| compound | theory | remark | ΔVt [V] | E_form per cation w.r.t. crystalline oxide [eV] |
|---|---|---|---|---|
| amorphous SiO2/largely crystalline HfO2 with a layer of Mo-Pa oxide containing 75% Mo and 25% Pa | r2SCAN | a learned potential made the glass; the threshold shift missed its lab check | -0.326 | -0.004 |
| amorphous SiO2/largely crystalline HfO2 with a layer of P-Y oxide containing 75% P and 25% Y | r2SCAN | a learned potential made the glass | -0.420 | -0.749 |
| amorphous SiO2/largely crystalline HfO2 with a layer of V-W oxide containing 75% V and 25% W | r2SCAN | a learned potential made the glass; the threshold shift missed its lab check | -0.263 | -0.096 |
| a-SiO2/predominantly crystalline HfO2 with an oxide dipole layer of V | r2SCAN | a learned potential made the glass; the threshold shift missed its lab check | -0.328 | -0.179 |